Calculated properties

brownmillerite-type C2A
functional: N12
remark: doubtful
hole effective mass m$_{h}$* harmonically averaged over directions: 1.347 m_e

Mg4Ga2BiSbN8 [Pm]
functional: optB88-vdW
remark: doubtful
hole effective mass m$_{h}$* harmonically averaged over directions: 1.600 m_e

Sr2Ta2O7 [C2/m]
functional: vdW-DF3-opt1
remark: doubtful
hole effective mass m$_{h}$* harmonically averaged over directions: 1.722 m_e

NaLiZnSe₂ [C2/m, #12]
functional: AM05
remark: doubtful
hole effective mass m$_{h}$* harmonically averaged over directions: 0.590 m_e

ordered GaTe$_{0.25}$S$_{0.75}$ [Cm, no. 8]
functional: TASK
remark: doubtful
hole effective mass m$_{h}$* harmonically averaged over directions: 0.439 m_e

ZnNaRbS$_{2}$ [C2/c, no. 15]
functional: DFT (r2SCAN)
hole effective mass m$_{h}$* harmonically averaged over directions: 0.996 m_e

HfCs$_{2}$Cl$_{4}$Br$_{2}$ [C2/m, no. 12]
functional: TM
remark: doubtful
hole effective mass m$_{h}$* harmonically averaged over directions: 3.283 m_e

IrCuK$_{2}$H$_{6}$ [P-3m1, no. 164]
functional: DFT (r2SCAN)
remark: doubtful
hole effective mass m$_{h}$* harmonically averaged over directions: 2.055 m_e